Si: silicon with 2 C added and 4 Si removed, in charge state −2, structure 126a18 was studied in PBEsol, where its energy from the start equals -0.51 eV.
Within DFT-r2SCAN, HfO2: monoclinic HfO2 with 1 Ti and 2 H added, and 1 Hf removed, structure 8948a8 is found to have an energy from the start of -2.50 eV.